Simulation summary

In substituting for Mo in free-standing monolayer 2H-MoS$_{2}$ was studied in r2SCAN+rVV10 (remark: a lower bound, as the guest's own compounds aren't counted; not checked against measurements), where its neutral-state formation energy at Mo-rich chemical potentials, with solid indium as the In source equals 5.13 eV and its neutral-state formation energy at S-rich chemical potentials, with solid indium as the In source equals 2.36 eV.
an isolated slab with 5 metal-atom layers built from bulk P21/c HfO$_{2}$ in the ($\bar{1}$11) orientation (NH groups replacing surface oxygen one for one, 4 per 44 Å² on each face) was studied in PBEsol on r2SCAN+rVV10 geometries (remark: not checked against measurements; sensitive to the arrangement of H), where its abs(E$_{vac}$(top face) − E$_{vac}$(bottom face)) equals 0.00 eV.
TiO$_{2}$ in the rutile structure with Sc on 2 of the Ti sites and 1 O site left vacant in 8 formula units (lowest-energy arrangement considered, (101) film with in-plane lattice parameters fixed to those of MoO$_{2}$, SG P1, axes as in ideal rutile) was studied in PBEsol on r2SCAN+rVV10 geometries (remark: not checked against measurements), where its ⟨Z*$_{aa}$⟩ of O equals -2.55 e, its bb component of the Born effective charge tensor averaged over O sites equals -2.70 e and its average c-axis Born charge of oxygen equals -3.12 e.
Within r2SCAN ΔSCF on r2SCAN+rVV10 geometries, a C atom (in a molecule with no bond to the surface; bonded to 3 F and C) of intact adsorbed CF3COOH on amorphous SiO2 with 4.1 Si-CH3 per nm² (coverage 0.69 per nm²) (remark: its lab check passed, but had no case like this; one small patch, and a learned potential made the glass) is found to have a binding energy E$_{b}$ of the carbon 1s level with respect to the vacuum level of the surface without adsorbates (calibrated to one measured line) of 297.81 eV.
monoclinic ZrO$_{2}$ (P21/c) alloyed with La and Nb at 6.25% and 6.25% of the metal sites, respectively (cell and ions relaxed to zero stress, single Zr$_{28}$La$_{2}$Nb$_{2}$O$_{64}$ SQS cell) was studied in LDA (remark: not checked against measurements), where its ⟨ε$_{∞}$⟩ equals 5.40.
A C atom (bonded to 2 H, C and Ga, and to Ti of the surface) of intact adsorbed GaEt3 on bare C54-TiSi2(001) (coverage 0.64 per nm²) was studied in RPBE ΔSCF on r2SCAN+rVV10 geometries (remark: its lab check passed, but had no case like this; the thin slab distorts; the surface is metastable, as it has a lower form; at best metastable, as a reacted form is lower), where its C 1s binding energy (referenced to the Fermi level, calibrated to one measured line) equals 284.11 eV.
Within LDA, Er-doped tetragonal (P42/nmc) ZrO$_{2}$ with Er on 18.8% of cation sites and compensating vacancies on 4.69% of O sites (cell and ions relaxed to zero stress, single Zr$_{26}$Er$_{6}$O$_{61}$ SQS cell) (remark: not checked against measurements; the tetragonal cell is distorted, and is tetragonal only on average; nearer to cubic than to tetragonal) is found to have a ⟨ε$_{∞}$⟩ of 5.32.
the gas-phase ion-pair formation e⁻ + GaMe2(StBu) → GaMe(StBu)⁺ + CH3⁻ + e⁻ was studied in r2SCAN-D4//ωB97X-D3(BJ) (remark: not checked against measurements), where its thermodynamic energy threshold E$_{thr}$ at 0 K equals 9.14 eV.